Simulation summary

LiNbSeS (P63mc) by r2SCAN+rVV10 → modulus of rigidity 58 GPa, Young's modulus of elasticity 140 GPa
Mn4Ni7Sn6 (Im-3m) by r2SCAN → modulus of rigidity 46 GPa, Young's modulus of elasticity 123 GPa
Au3Ba2Zn (No. 191) by r2SCAN → modulus of rigidity 15 GPa, Young's modulus of elasticity 41 GPa
CdLa2O2Se2 (No. 137) by r2SCAN → modulus of rigidity 35 GPa, Young's modulus of elasticity 91 GPa
platinum diarsenide (PtAs2) (No. 61) by r2SCAN+rVV10 → modulus of rigidity 92 GPa, Young's modulus of elasticity 230 GPa
tantalum dioxyfluoride (TaO2F) (No. 187) by r2SCAN → modulus of rigidity 72 GPa, Young's modulus of elasticity 178 GPa
AlMn8N16Si7 (No. 81) by r2SCAN → modulus of rigidity 98 GPa, Young's modulus of elasticity 250 GPa
Hf4Ni3Pd9 (No. 187) by r2SCAN → modulus of rigidity 91 GPa, Young's modulus of elasticity 236 GPa
V2NiPt5 (P4/mmm) by r2SCAN → modulus of rigidity 112 GPa, Young's modulus of elasticity 291 GPa
B11Cs3H2Si (No. 63) by r2SCAN+rVV10 → modulus of rigidity 29 GPa, Young's modulus of elasticity 73 GPa
Ir4Si4Zr3 (No. 71) by LDA → modulus of rigidity 112 GPa, Young's modulus of elasticity 289 GPa
Li2H4TeO6 (C2/c) by r2SCAN+rVV10 → modulus of rigidity 37 GPa, Young's modulus of elasticity 90 GPa
Sb6Se10Ta41 (No. 5) by r2SCAN → modulus of rigidity 36 GPa, Young's modulus of elasticity 97 GPa
B12MgSi2 (No. 36) by r2SCAN → modulus of rigidity 143 GPa, Young's modulus of elasticity 337 GPa
Ag6Al2Re (No. 139) by PBEsol → modulus of rigidity 41 GPa, Young's modulus of elasticity 111 GPa
Sb2ZnZr5 (No. 62) by r2SCAN+rVV10 → modulus of rigidity 61 GPa, Young's modulus of elasticity 156 GPa
Ge2YZr (No. 11) by r2SCAN → modulus of rigidity 61 GPa, Young's modulus of elasticity 153 GPa
AgLu5O18Y6 (No. 8) by r2SCAN → modulus of rigidity 63 GPa, Young's modulus of elasticity 165 GPa
BiCdClO2 (No. 99) by r2SCAN+D4 → modulus of rigidity 13 GPa, Young's modulus of elasticity 37 GPa
zirconium monophosphide (ZrP) (No. 225) by r2SCAN+rVV10 → modulus of rigidity 85 GPa, Young's modulus of elasticity 214 GPa
Na16Hg3Te8 (I4/mmm) by r2SCAN+rVV10 → modulus of rigidity 14 GPa, Young's modulus of elasticity 35 GPa
MoO6RbV (No. 62) by r2SCAN → modulus of rigidity 21 GPa, Young's modulus of elasticity 55 GPa
BFe3Mn3P2 (No. 189) by r2SCAN → modulus of rigidity 119 GPa, Young's modulus of elasticity 297 GPa
O12Pb3TiZr2 (No. 13) by r2SCAN+rVV10 → modulus of rigidity 57 GPa, Young's modulus of elasticity 150 GPa